compound; system; functional; remark; result
amorphous HfO₂ with 6.7 OH per 100 Å² of surface; "reaction HfCl4 → HfCl3* + Cl* at a full inhibitor layer of butyl(dimethylamino)dimethylsilane (bound by SiMe2(nBu)(NMe2) + H* → SiC6H15* + C2H7N; 2.5 per nm²), less one molecule per cell,, lateral cell area: 1.19 nm²"; rev-vdW-DF2//r2SCAN+rVV10; "not checked against measurements; an unconfirmed saddle; one patch of a glass that a learned potential made"; "transition-state energy (relative to the separated reactants) 0.00 eV; activation barrier (from the adsorbed state) 1.39 eV; shift of the transition-state energy by the inhibitor (inhibited less uninhibited surface, each at its best site) 1.76 eV"
clean (0001) surface of ruthenium; "reaction HfCp2Me2 → C12H15Hf* + H* (by C-H scission; HfCp2Me2 = bis(cyclopentadienyl)dimethylhafnium) at a full inhibitor layer of trimethoxy(propyl)silane (bound by Si(nPr)(OMe)3 → SiC6H15O3* + ½ H2; 1.9 per nm²), lateral cell area: 1.57 nm²"; rev-vdW-DF2//r2SCAN+rVV10; "not checked against measurements; an unconfirmed saddle; the inhibitors move aside, over an unknown barrier"; "transition-state energy (relative to the separated reactants) 0.90 eV; activation barrier (from the adsorbed state) 1.47 eV; shift of the transition-state energy by the inhibitor (inhibited less uninhibited surface, each at its best site) 1.93 eV"
clean (110) surface of tungsten; "reaction MoCl5 → MoCl4* + Cl* at a full inhibitor layer of phenol (bound by phenol → C6H5O* + ½ H2; 2.7 per nm²), lateral cell area: 1.48 nm²"; r2SCAN+rVV10; "not checked against measurements; a higher saddle may lie on the way; the inhibitors move aside, over an unknown barrier"; "transition-state energy (relative to the separated reactants) -0.97 eV; activation barrier (from the adsorbed state) 1.18 eV; shift of the transition-state energy by the inhibitor (inhibited less uninhibited surface, each at its best site) 5.79 eV"
a-MoO₃ with 4.1 OH/nm² (Mo native oxide model); "reaction Ru(EtCp)2 → C14H17Ru* + H* (by C-H scission; Ru(EtCp)2 = bis(ethylcyclopentadienyl)ruthenium) at a full inhibitor layer of pyridine (bound by pyridine → C5H4N* + H*; 2.0 per nm²), lateral cell area: 1.46 nm²"; optB88-vdW//r2SCAN+rVV10; "not checked against measurements; a higher saddle may lie on the way; a structure isn't fully relaxed; from a constrained structure, not a true saddle; its electronic state is in doubt; one patch of a glass that a learned potential made"; "transition-state energy (relative to the separated reactants) 2.38 eV; activation barrier (from the adsorbed state) 3.72 eV; shift of the transition-state energy by the inhibitor (inhibited less uninhibited surface, each at its best site) 2.51 eV"
amorphous SiO2 with 4.1 OH per nm²; "reaction RuCpEt(CO)2 → Ru(C5H5)Et(CO)* + CO (RuCpEt(CO)2 = dicarbonyl(cyclopentadienyl)(ethyl)ruthenium) at a full inhibitor layer of acetic acid (bound by AcOH + OH* → C2H3O2* + H2O; 3.4 per nm²), less one molecule per cell,, 1.45 nm² cell"; ωB97M-V//r2SCAN+rVV10; "not checked against measurements; an unconfirmed saddle; one patch of a glass that a learned potential made; the slab has a lower form"; "transition-state energy (relative to the separated reactants) 1.29 eV; activation barrier (from the adsorbed state) 2.09 eV; shift of the transition-state energy by the inhibitor (inhibited less uninhibited surface, each at its best site) 0.19 eV"
clean TiN(100); "reaction MoO2Cl2 → MoO2Cl2* (between the inhibitors) at a full inhibitor layer of p-toluidine (bound by toluidine → C7H8N* + ½ H2; 5.6 per nm²), less one molecule per cell,, lateral cell area: 1.78 nm²"; rev-vdW-DF2//r2SCAN+rVV10; "not checked against measurements; the top may be a constrained point on the way into the layer"; "transition-state energy (relative to the separated reactants) 1.10 eV; activation barrier (from the adsorbed state) 1.58 eV"
amorphous Al₂O₃ with 7.2 OH per 100 Å² of surface; "reaction O-[C10H23Si]* + MoO2Cl2 → O-MoOCl2(O[C10H23Si])* at a full inhibitor layer of (dimethylamino)dimethyl(octyl)silane (bound by SiMe2(nOct)(NMe2) + H* → SiC10H23* + C2H7N; 2.7 per nm²), less one molecule per cell,, lateral cell area: 1.11 nm²"; r2SCAN+rVV10; "not checked against measurements; one patch of a glass that a learned potential made; the slab has a lower form"; "transition-state energy (relative to the separated reactants) 0.35 eV; activation barrier (from the adsorbed state) 0.87 eV; reaction energy (from the separated reactants to the adsorbed products) -0.95 eV"
bare Rh(111); "reaction [C5H14NSi]* + HfCl4 → Cl* + [C5H14NSi]HfCl3* at a full inhibitor layer of (dimethylamino)trimethylsilane (bound by SiMe3(NMe2) → SiC5H14N* + ½ H2; 2.0 per nm²), 0.99 nm² cell"; optB88-vdW//r2SCAN+rVV10; "not checked against measurements; its electronic state is in doubt; r2SCAN+rVV10's magnetism here may be an artefact"; "transition-state energy (relative to the separated reactants) 0.28 eV; activation barrier (from the adsorbed state) 1.14 eV; reaction energy (from the separated reactants to the adsorbed products) 0.01 eV"
amorphous Si₃N₄ surface with 4.3 NH₂ nm⁻² and 4.3 NH nm⁻²; "reaction N-H* + MoCl5 → N-MoCl4* + HCl at a full inhibitor layer of phenol (bound by phenol → C6H5O* + H*; 1.7 per nm²), less one molecule per cell,, lateral cell area: 1.16 nm²"; rev-vdW-DF2//r2SCAN+rVV10; "not checked against measurements; its edge-sharing tetrahedra may be unusually reactive; one patch of a glass that a learned potential made; the slab has a lower form"; "transition-state energy (relative to the separated reactants) -0.81 eV; shift of the transition-state energy by the inhibitor (inhibited less uninhibited surface, each at its best site) 0.03 eV; reaction energy (from the separated reactants to the adsorbed products) -1.09 eV; reaction energy (from the separated reactants to the separated products) -0.82 eV"
bare Cu(111); "reaction [C4H9S]* + SiH3(NSi2H6) → NSi2H6* + [C4H9S]SiH3 at a full inhibitor layer of butanethiol (bound by BuSH → C4H9S* + ½ H2; 6.1 per nm²), less one molecule per cell,, 1.48 nm² cell"; optB88-vdW//r2SCAN+rVV10; "not checked against measurements; an unconfirmed saddle; other bonds change too"; "transition-state energy (relative to the separated reactants) 1.98 eV; activation barrier (from the adsorbed state) 2.63 eV"
amorphous WO3 with 4.1 OH per nm² (a model of tungsten's native oxide), carrying the product of O-H* + Ru(EtCp)(dmpd) → O-Ru(EtCp)* + Hdmpd; reaction Ru(EtCp)* + H2 → RuH(EtCp)* + H* (with that H on an atom that held the fragment), lateral cell area: 1.46 nm²; optB88-vdW//r2SCAN+rVV10; "not checked against measurements; one patch of a glass that a learned potential made; the precursor's own reaction is doubtful; the reference surface relaxed to a lower form"; "transition-state energy (relative to the separated reactants) 0.91 eV; reaction energy (from the separated reactants to the adsorbed products) 0.35 eV"
clean (110) surface of molybdenum; "reaction Si(NCO)4 → Si(NCO)3* + NCO* at a full inhibitor layer of aniline (bound by aniline → C6H6N* + ½ H2; 2.6 per nm²), lateral cell area: 1.54 nm²"; r2SCAN+rVV10; "not checked against measurements; an unconfirmed saddle"; "transition-state energy (relative to the separated reactants) 0.95 eV; activation barrier (from the adsorbed state) 1.74 eV; shift of the transition-state energy by the inhibitor (inhibited less uninhibited surface, each at its best site) 5.15 eV"
bare NiSi(010), in the setting Pnma, whose b is the shortest axis; reaction MoO2Cl2 → MoOCl2* + O*, 1.13 nm² cell; rev-vdW-DF2//r2SCAN+rVV10; "r2SCAN+rVV10 missed its lab check on barriers; other bonds change too; the slab has a lower form"; transition-state energy (relative to the separated reactants) -1.64 eV
uncovered cubic TaN(100) in a distorted form; "reaction MoCl5 → MoCl4* + Cl* at a full inhibitor layer of pyridine (bound by pyridine → C5H4N* + ½ H2; 5.2 per nm²), less one molecule per cell,, lateral cell area: 1.54 nm²"; rev-vdW-DF2//r2SCAN+rVV10; "not checked against measurements; its electronic state is in doubt; the ideal slab's distortion is peculiar to this cell; the top may be a constrained point on the way into the layer"; "transition-state energy (relative to the separated reactants) -1.71 eV; shift of the transition-state energy by the inhibitor (inhibited less uninhibited surface, each at its best site) 4.88 eV"
hydroxylated hexagonal La2O3(0001), with 10.0 OH per nm²; "reaction [C4H9S]* + HfCl4 → Cl* + [C4H9S]HfCl3 at a full inhibitor layer of butanethiol (bound by BuSH + OH* → C4H9S* + H2O; 5.8 per nm²), less one molecule per cell,, 1.20 nm² cell"; rev-vdW-DF2//r2SCAN+rVV10; "not checked against measurements; from a constrained structure, not a true saddle; other bonds change too; the slab has a lower form; the surface has many forms, and lower ones may exist; the true top may be higher"; "transition-state energy (relative to the separated reactants) 0.48 eV; activation barrier (from the adsorbed state) 0.97 eV"
O-MoOF₃* product of O-H* + MoOF₄ → O-MoOF₃* + HF on hydroxylated monoclinic ZrO₂(1̄11) with 4.5 bridging OH/nm²; reaction MoOF3* + H2 → MoHOF2* + HF, lateral cell area: 1.33 nm²; r2SCAN+rVV10; "not checked against measurements; the saddle may be that of another motion"; transition-state energy (relative to the separated reactants) 1.23 eV
NH₂/OH/NH-terminated amorphous Si₂N₂O (1.7, 3.4 and 3.4 groups/nm², respectively); "reaction O-[C3H9Si]* + Hf(NMe2)4 → O-Hf(NMe2)3* + [C3H9Si]NMe2 (Hf(NMe2)4 = tetrakis(dimethylamido)hafnium) at a full inhibitor layer of (dimethylamino)trimethylsilane (bound by SiMe3(NMe2) + H* → SiC3H9* + C2H7N; 2.5 per nm²), lateral cell area: 1.18 nm²"; optB88-vdW//r2SCAN+rVV10; "not checked against measurements; an unconfirmed saddle; its edge-sharing tetrahedra may be unusually reactive; one patch of a glass that a learned potential made; the slab has a lower form"; "transition-state energy (relative to the separated reactants) 1.64 eV; activation barrier (from the adsorbed state) 2.57 eV"
bare Ir(111); reaction HfCp(NMe2)3 → Hf(NMe2)3* + C5H5* (HfCp(NMe2)3 = (cyclopentadienyl)tris(dimethylamido)hafnium), 1.02 nm² cell; rev-vdW-DF2//r2SCAN+rVV10; "r2SCAN+rVV10 missed its lab check on barriers; crowded by its periodic images"; transition-state energy (relative to the separated reactants) -1.37 eV
wurtzite-structure (B4) CoO(0001) with 5.7 bridging OH per nm², standing in for the native oxide of cobalt; "reaction Ru(tmm)(CO)3 → C7H5O3Ru* + H* (by C-H scission, and then H2O leaves to the gas; Ru(tmm)(CO)3 = tricarbonyl(trimethylenemethane)ruthenium) at a full inhibitor layer of aniline (bound by aniline + OH* → C6H6N* + H2O; 3.6 per nm²), less one molecule per cell,, lateral cell area: 1.40 nm²"; r2SCAN+rVV10; "not checked against measurements; an unconfirmed saddle"; "transition-state energy (relative to the separated reactants) 0.42 eV; activation barrier (from the adsorbed state) 1.11 eV; shift of the transition-state energy by the inhibitor (inhibited less uninhibited surface, each at its best site) 0.19 eV"
Si(110) surface with each topmost Si atom capped by one hydrogen atom; reaction Si-H* + Si3H8 → Si-SiH2(SiH3)* + SiH4, lateral cell area: 1.25 nm²; ωB97M-V//r2SCAN+rVV10 with a CCSD(T) cluster correction; r2SCAN+rVV10 missed its lab check on barriers; transition-state energy (relative to the separated reactants) 2.38 eV
bare TiSi₂(001) in the C54 phase; reaction Ru(EtCp)(dmpd) → Ru(EtCp)* + dmpd* (Ru(EtCp)(dmpd) = (2,4-dimethylpentadienyl)(ethylcyclopentadienyl)ruthenium), lateral cell area: 1.57 nm²; r2SCAN+rVV10; "this method missed its lab check on barriers; a higher saddle may lie on the way; the saddle may be that of another motion; the slab has a lower form"; transition-state energy (relative to the separated reactants) -2.16 eV